Calculated properties

- Ti$_{3}$Cr$_{8}$Al in R3m: r2SCAN occupation n_3d per Ti atom 2.8, mean energy of the filled titanium 3d states measured from the Fermi level -1.38 eV, occupation n_3d per Cr atom 5.2, mean energy of the filled chromium 3d states measured from the Fermi level -1.80 eV, occupation n_3p per Al atom 2.4, mean energy of the filled aluminum 3p states measured from the Fermi level -3.00 eV
- Hf$_{2}$SnN MAX phase in P6$_{3}$/mmc: r2SCAN electric field gradient (EFG) V$_{zz}$ at nitrogen nuclei -0.20 ×10²¹ V/m², asymmetry parameter η of the N EFG tensor 0.00, size of the N NMR quadrupolar coupling C$_{Q}$ 0.097 MHz, highest N NQR frequency 0.073 MHz
- LaY$_{2}$PdPt$_{2}$Sn$_{3}$ in Amm2: r2SCAN computed electronic band gap 0.00 eV
- Rb$_{2}$BaHg$_{2}$Se$_{4}$ in C2/m: r²SCAN+rVV10 V/N 32.7 Å³ per atom